Simulation summary

DFT-r2SCAN gives an O atom (bonded to 1 Ga and 2 Zn; 2.66 Å from the defect) at interstitial H (charge -1; as a hydroxyl; nearest metals Zn at 2.6 Å, In at 2.7 Å, Ga at 2.7 Å, Zn at 2.8 Å and Ga at 2.9 Å) in low-density a-InGaZnO4 (ρ = 4.75 g/cm³) (remark: not checked against measurements; a learned potential made the glass; metals trap two of the electrons, and in HSE06 such forms are almost never as stable as charge +1; includes a lasting rearrangement of the glass; without the cell's charged background, about 0.2 eV higher per unit of positive charge; with the core hole its sign may differ) an initial-state oxygen 1s core-electron binding energy minus its mean value in the film without defects of -0.48 eV and an O 1s binding energy shift without final-state effects, relative to the same atom in the absence of the defect of -0.23 eV.